We ran r²SCAN + T-matrix and Boltzmann transport on interstitial O in zinc-blende AlP (space group F-43m) (charge -2, no free-carrier scattering, 1e20 defects/cm³, 300 K, relaxation-time approximation) (remark: this method missed its lab check on dopants that give free carriers; the defect's scattering is probably a little low) and found that its frequency up to which the spectral thermal conductivity integrates to 50% of κ_lat is 2.1 THz and its MFP at the 50% point of the phonon thermal conductivity accumulation function is 380 nm.